Calculated properties

formula  symmetry  system  method  remark  result  observed
Cd2AlNbS6  R3, no. 146  -  DFT-PBE  -  electron effective mass 0.33 mₑ  -
Sr2TiPbO6  P4/mmm  -  DFT-PBE  without LO-TO splitting  ω_max(Γ) 727 cm⁻¹  -
Cd5Ga3  Pmmm, no. 47  +2% biaxial strain in the (010) plane  DFT-PBEsol  -  a 3.040 Å; cell parameter along the b axis 4.078 Å; unit-cell parameter c 13.25 Å; volumetric mass density 7.797 g cm⁻³; mean nearest-neighbour distance 3.015 Å; minimum first-shell distance around Ga 2.998 Å  -
ReAg  Cmmm, no. 65  -  vdW-DF2  -  average volume per atom 17.6 A^3/atom  -
Te  P3121, no. 152  -  DFT-PBE  -  Hill shear modulus 26.32 GPa; polycrystalline Young's modulus (Hill) 66.47 GPa; C11 68.50 GPa; C12 18.40 GPa; C13 45.63 GPa; C33 94.64 GPa  shear modulus 16.7 GPa (polycrystal, 298 K), Young's modulus 41 GPa, C11 32.7 GPa (trigonal, single crystal), C12 9 GPa (single crystal, 293 K, ultrasonic), C13 24.9 GPa (trigonal, single crystal, 298 K), C33 71 GPa (single crystal)
Pb2Si  Imm2, no. 44  -  PET-OMAD-S (machine-learned potential)  -  formation energy 0.40 eV per atom  -
arsenopyrite (FeAsS)  -  -0.75% biaxial strain in the (001) plane  DFT-PBEsol  -  distance from As to its farthest first-shell neighbor 2.375 Å; relative change in the (001) interplanar spacing 0.287 %  -
AlB2-type ThAl2  -  -1.2% uniaxial strain along [0001]  DFT-r2SCAN  without LO-TO splitting  ω_max(Γ) 394 cm⁻¹  -